Computed values

Calculations on the band of the rock of CH2 bonded to C and Mo (one mode per cell) at the reacting site after the step O-MoCl4* + AlEt3 → O-MoEtCl3* + AlEt2Cl (earlier: MoCl5 binds at O-H and loses Cl as HCl) on α-cristobalite SiO2(101) surface with 4.9 single silanol groups per nm² (1.6 nm² per periodic cell) with DFT-PBEsol (remark: not checked against measurements; another conformer than in r2SCAN+rVV10; the product may have lower forms) yield an infrared intensity (per cell, field normal to the surface) of 0.1 km/mol.

With r2SCAN+rVV10, we obtain for the band of the umbrella of CH3 bonded to C (3 modes per cell) at the reacting site after the step AsH2C(CH3)3(g) → AsHC(CH3)3* + H* (at two bonded surface atoms (bare Al and bare As)) on clean AlAs(110) (1.4 nm² per periodic cell) (remark: not checked against measurements; the product may have lower forms) an infrared intensity (per cell, field normal to the surface) of 4.5 km/mol.

With DFT-PBEsol, we obtain for the band of the umbrella of CH3 bonded to C (the higher in wavenumber of 2 such; one mode per cell) at the reacting site after the step Ru(dmbd)(CO)3 → Ru(dmbd)(CO)2* + CO* (dmbd = 2,3-dimethylbutadiene) on clean W(110) (1.1 nm² per periodic cell) (remark: not checked against measurements; the product may have lower forms) an infrared intensity (per cell, field normal to the surface) of 0.1 km/mol.

With DFT-PBEsol, we obtain for the band of the O-H stretch of OH bonded to Ga (the higher in wavenumber of 2 such; one mode per cell) at the reacting site after the step O-GaMe2* + H2O → O-GaMe(OH)* + CH4 (earlier: GaMe3 binds at O-H and loses Me as CH4) on amorphous InGaZnO4 with 6.9 OH per nm² (1.2 nm² cell) (remark: not checked against measurements; one small patch, and a learned potential made the glass; the product may have lower forms; rough, from few k-points) an infrared intensity (per cell, summed over both in-plane directions) of 47 km/mol.